DFT results

With GGA-PBEsol, we obtain for Mn$_{\mathrm{Ni}}$ (site 1 of 2) in FePdNi$_6$ intermetallic (P$\bar{6}$m2) (1 in every 18 substituted) a substitutional energy of -0.05 eV.
With r2SCAN+D3(BJ), we obtain for neutral Ca$_{\mathrm{Zr}}$ in calcium zirconium fluoride CaZrF$_6$ (Cmme) (32-site supercell) (remark: doubtful: the cell's symmetry or starting geometry may have kept it from a lower structure) a highest spin moment of any atom of 0.305 Bohr magnetons.
Calculations on the (100) surface of LaAgSb2 (P4/nmm) (4.4 Å film) with r2SCAN meta-GGA yield a surface energy σ of 0.81 J m⁻².
Calculations on Pd$_4$Ag$_5$ intermetallic (I4/mmm) with r2SCAN meta-GGA (remark: doubtful: the average over energy may be far from the value at the Fermi level itself, and can even change the other way) yield an electronic density of states near the Fermi level (within about 0.4 eV) of 0.487 states/eV per atom.
With HISS, we obtain for a (101) slab of Ti$_2$Ag intermetallic (I4/mmm) (11.3 Å thick) a WF of 3.26 eV.
With BEEF-vdW, we obtain for a (100) slab of MgPtIn intermetallic (I4mm) (12.1 Å thick) an electronic density of states near the Fermi level (within about 0.2 eV) of 0.291 states/eV per atom.
Calculations on a 2D sheet of RhSeI (P2$_1$/m) (layer count 1) with SG4 yield a valence band maximum below the vacuum level of 4.97 eV.
With GGA-PBEsol, we obtain for a (11$\bar{2}$0) slab of iron silicide Fe$_2$Si (P$\bar{3}$m1) (5.8 Å thick) a nearest-neighbor distance averaged over all atoms of 2.345 Å, a slab thickness d between the centres of the outermost atoms of 4.115 Å and a shortest interatomic distance d$_{min}$ of 2.315 Å.
Calculations on a (010) slab of PtPdTe$_2$Se$_2$ (P2$_1$/c) (6.5 Å thick) with r2SCAN meta-GGA yield a surface energy σ of 0.25 J m⁻².
Calculations on I$_{\mathrm{S}}$ (site 1 of 3) in TiPt$_4$S$_3$Se$_7$ (P3m1) (1 in every 9 substituted) with DFT-LDA (remark: doubtful: it includes the strain energy of another functional's geometry) yield a substitutional energy of 0.75 eV.
Calculations on a sheet of SnZnS2 (Cm) (1 layer) with MS-PBEl (remark: doubtful) yield a CBM depth below vacuum of 3.84 eV.
With GGA-PBEsol, we obtain for Se$_{\mathrm{O}}$ (next to 2 Si) in Bi$_2$Si$_3$O$_9$ (P6$_3$/m) (1 in every 18 substituted) a substitutional energy of 4.83 eV.
Calculations on a 2D sheet of zirconium tin sulfide ZrSn$_2$S$_6$ (P$\bar{3}$1m) (layer count 1) with HISS+SOC yield a m$_e$* of 0.38 m₀.
Calculations on a (001) film of Au3Cu2 (about 13 Å thick ({111} on the underlying tetragonal axes), with Ag for the outermost Au) with r2SCAN meta-GGA yield a WF of 4.07 eV.
With r2SCAN meta-GGA, we obtain for a (010) slab of rhodium boride Rh$_2$B (Pnma) (7.5 Å thick) a surface energy σ of 2.04 J m⁻².
With r2SCAN meta-GGA, we obtain for La$_2$Pd$_6$In intermetallic (P$\bar{3}$m1) a unit-cell parameter a of 5.791 Å, a cell parameter along the c axis of 6.224 Å, a density of 9.474 g/cc, a nearest-neighbor distance averaged over all atoms of 2.728 Å and a shortest interatomic distance d$_{min}$ of 2.656 Å.